Task: estimate the LDA result for HgB2C8N8 [P-3m1] (+3% biaxial strain in the (0001) plane, other dimensions held).
Answer: calculated Eg^dir 4.735 eV

Q: What does PBEsol give for Be2HgZnSe4 [P3m1, #156]?
A: The calculated Eg^dir is 0.541 eV.

Task: estimate the HSE06 result for InAl3SbAs3 [Pm].
Answer: calculated Eg^dir 1.367 eV

Task: estimate the DD-RSH-CAM result for KBa2TaO5 [Immm, #71].
Answer: calculated Eg^dir 6.181 eV

Task: estimate the HSE06 result for GaAsO4 [I-4, #82] (same cell size and shape as GaVO4).
Answer: calculated Eg^dir 4.910 eV

Q: What does HSE06 give for CsRbLi2S2 [P4mm]?
A: The calculated Eg^dir is 3.739 eV.

Task: estimate the PBEsol0 result for Cs2SrZn2S4 [C2/m].
Answer: calculated Eg^dir 3.976 eV

Q: What does DSH give for MgCd3S3Se [P3m1] (at 1 GPa)?
A: The calculated Eg^dir is 2.671 eV.

Q: What does PBEsol+D3 give for delafossite AgAlO2 [R-3m, #166] (applied [0001]–[11-20] shear of +3%)?
A: The calculated Eg^dir is 2.874 eV.

Task: estimate the CAM-B3LYP result for CdMgSSe [P-4m2, #115].
Answer: calculated Eg^dir 5.391 eV

Q: What does GW (G0W0@PBE) give for In4AlPAs4 [Imm2, #44] (at 3 GPa)?
A: The calculated Eg^dir is 1.070 eV.

Q: What does r²SCAN give for LaHfNbO6 [P-31c, #163]?
A: The calculated Eg^dir is 4.301 eV.

Q: What does TASK give for Y3Sc2GaN6 [P3m1]?
A: The calculated Eg^dir is 1.802 eV.

Task: estimate the HSE06 result for LuAl2N3 [Imm2, #44].
Answer: calculated Eg^dir 3.291 eV, directional harmonic mean hole mass ⟨1/mh*⟩⁻¹ 1.456 mₑ, isotropic shear modulus μ (Hill approximation) 72.00 GPa, VRH Young's modulus 189.9 GPa, VRH Poisson's ratio 0.319 and longitudinal wave speed cL in a polycrystal 6.648 km/s

Q: What does HSE06 give for MgScNO [P4/mmm, #123]?
A: The calculated Eg^dir is 1.979 eV.

Task: estimate the rMS-RPBEl result for BaGeAs2O8 [C2/m] (-3% biaxial strain in the (001) plane, other dimensions held).
Answer: calculated Eg^dir 3.409 eV

Q: What does HSE06 give for ordered Sc0.5Ga0.5N [P-3m1, #164] (same cell size and shape as ScAlN2)?
A: The calculated Eg^dir is 2.008 eV.

Task: estimate the HSE06+D3(BJ) result for Pb2TiS3Se3 [P3m1].
Answer: calculated Eg^dir 0.922 eV

Task: estimate the HSE06 result for zincblende BeSe.
Answer: calculated Eg^dir 5.394 eV
In the lab, it shows a smallest direct gap of 5.5 eV (zincblende, direct gap at zone centre).

Task: estimate the rSCAN result for BaSe2S [P-421m] (-1% uniaxial strain along [100]).
Answer: calculated Eg^dir 1.311 eV

Task: estimate the evGW0@PBEsol result for AlHI [Immm] (on the lattice of InHI).
Answer: calculated Eg^dir 2.560 eV

Task: estimate the DD-PBE0 result for KAsF6 [R-3, #148] (remark: doubtful: the cell may not be fully relaxed).
Answer: calculated Eg^dir 12.38 eV

Task: estimate the HSE06 result for NaCd2AlS4 [I-42m].
Answer: calculated Eg^dir 3.136 eV and directional harmonic mean hole mass ⟨1/mh*⟩⁻¹ 0.826 mₑ

Q: What does LDA give for Ga2Se2Te [I4_1md, #109] (remark: doubtful: the result may owe much to the strain of another method's geometry)?
A: The calculated Eg^dir is 1.561 eV.

Task: estimate the HSE06 result for HfSi5C6 [R3, #146] (ε_biax = -1.5% in the (0001) plane).
Answer: calculated Eg^dir 2.984 eV

Task: estimate the HSE06 result for InAlPSb [Pmm2, #25] (at 1.5 GPa).
Answer: calculated Eg^dir 0.936 eV

Task: estimate the HSE06 result for Ruddlesden-Popper K3Zn2F7 (ε_biax = +2.4% in the (100) plane).
Answer: calculated Eg^dir 7.759 eV

Task: estimate the B1WC result for Hg2Zn2Se3Te [P-4m2, #115].
Answer: calculated Eg^dir 0.564 eV

Q: What does evGW@r²SCAN give for Li2Pb2S3 [C2/m, #12]?
A: The calculated Eg^dir is 2.160 eV.

Q: What does TASK give for Ga3AlP4 [Cm]?
A: The calculated Eg^dir is 1.656 eV.

Task: estimate the B1WC result for Rb3NbSeTe3 [R3m, #160] (ε_biax = +1.2% in the (0001) plane).
Answer: calculated Eg^dir 2.099 eV

Q: What does AM05 give for CsRbCaCl4 [I4mm, #107] (+2.4% biaxial strain parallel to (001), zero out-of-plane strain)?
A: The calculated Eg^dir is 5.038 eV.